DFT results

* Ti<sub>6</sub>CN<sub>5</sub> (space group C2/m, No. 12), +2.25% biaxial strain in the (100) plane: PET-OMat-S (machine-learned potential) volume 10 Å³ per atom
* Eu<sub>2</sub>BO<sub>3</sub>I (space group P2<sub>1</sub>/c, No. 14): PBE+U lattice constant a 4.505 Å, lattice constant b 9.483 Å, lattice constant c 13.08 Å, β of the conventional cell 100.3 °
* Ti<sub>3</sub>AuC (space group Pm-3m, No. 221): optB88-vdW Poisson's ratio (Hill average) 0.252, longitudinal speed of sound in a polycrystal 6.248 km/s, transverse speed of sound in a polycrystal 3.600 km/s, elastic Debye temperature 487.4 K
* Cd<sub>8</sub>SSe<sub>4</sub>Te<sub>3</sub> (space group P3m1, No. 156), +1% biaxial strain in the (0001) plane, other dimensions held: DFT-PBE energy relative to the unstrained cell 1.346 meV/atom, mean in-plane stress, positive in tension 0.901 GPa
* orthorhombic Bi<sub>2</sub>SiO<sub>5</sub> (space group Cmc2<sub>1</sub>, No. 36): HSE06@PBE computed smallest direct gap 3.952 eV
* TaNbC2 (space group Cm), on the lattice of TaNbN2: DFT-PBE mean distance to the nearest neighbour 2.230 Å, mean distance from the C site to its 6 nearest neighbours 2.237 Å
* TaBiP<sub>2</sub>O<sub>10</sub> (space group Pm, No. 6): DFT-PBE energy of formation -1.5 eV per atom
* Ti6AlSiC4 (space group P-6m2), +3% biaxial strain in the (0001) plane: DFT-PBEsol strain normal to the (0001) plane -1.556 %
* Pb<sub>2</sub>ZrSnO<sub>6</sub> (space group P4mm, No. 99): DFT (LDA) volume 14 Å³ per atom
* Hf3FeAl2C (space group Fd-3m): DFT-PBE largest spin moment on one atom 0.330 μB
* Fe<sub>3</sub>Co<sub>2</sub>Ni (space group Cmmm, No. 65), +2% biaxial strain in the (001) plane, other dimensions held: EAM (force field) (remark: doubtful: it relaxed to a cell whose proportions differ from the given one's by over 8%) energy relative to the unstrained cell 9.587 meV/atom, mean in-plane stress, positive in tension 6.521 GPa
* TiSiC2 (space group P63mc): MACE-MPA-0 (machine-learned potential) elastic constant C44 52.74 GPa, Poisson's ratio (Hill average) 0.340, longitudinal speed of sound in a polycrystal 8.411 km/s, transverse speed of sound in a polycrystal 4.146 km/s, elastic Debye temperature 607.8 K